SnK$_{4}$Se$_{4}$ (No. 62) by r2SCAN+rVV10 -> ε(0) 8.5
AgHg2BS4 (I-4) by an optimally tuned hybrid (PBE-based) -> SR exact-exchange weight from optimal tuning 23.9 %, spread Ω of the Wannier function used in the optimal tuning 2.24 Å²
Sn$_{2}$Sc$_{2}$O$_{7}$ (No. 14) by r2SCAN meta-GGA -> theoretical density 4.82 g/cm³, energy relative to competing phases 172 meV atom⁻¹, cohesion energy 5.73 eV atom⁻¹
(130)-oriented Sc$_{2}$SrO$_{4}$ surface (No. 63) by r2SCAN meta-GGA -> surface energy 0.91 J/m²
Cu$_{6}$CaGe$_{2}$ (No. 166) by r2SCAN meta-GGA -> formation enthalpy -0.10 eV atom⁻¹
ZnCd$_{4}$Se$_{5}$ (No. 160) by r2SCAN+rVV10 -> κ$_{ph}$,a (300 K, r2SCAN BTE) 4.10 W/m-K, component of the lattice thermal conductivity tensor along b at room temperature (DFT-r2SCAN, BTE) 4.10 W/m-K, phonon thermal conductivity along the c axis at room temperature from r2SCAN Boltzmann transport calculations 3.70 W/m-K, mean free path above which phonons carry half of the heat at room temperature (Boltzmann transport, r²SCAN) 87.7 nm, directionally averaged lattice thermal conductivity κ$_{l}$ at room temperature for a monoisotopic composition (Peierls–Boltzmann equation, r2SCAN) 4.03 W/m-K, fractional four-phonon contribution to the inverse lifetime of heat-carrying phonons at room temperature from Boltzmann transport theory at the r2SCAN level 33.0 %
IrYBa$_{2}$O$_{6}$ (No. 225) by r2SCAN meta-GGA -> theoretical density 7.42 g/cm³, energy relative to competing phases -54 meV atom⁻¹, cohesion energy 5.87 eV atom⁻¹, electronic density of states at the Fermi level N(E$_{F}$) 0.30 per eV per atom
Pt$_{2}$OsSc$_{8}$ (No. 12) by r2SCAN meta-GGA -> formation enthalpy -0.71 eV atom⁻¹